{"compound": "rhombohedral ordered In0.4Ga0.2Al0.4N", "space_group": "R3m, #160", "system": "+2.4% biaxial strain in the (0001) plane, other dimensions held", "method": "PBEsol", "nearest-neighbor distance averaged over all atoms [Å]": 1.967, "shortest Al nearest-neighbour distance [Å]": 1.878, "distance from Al to its farthest first-shell neighbor [Å]": 2.014}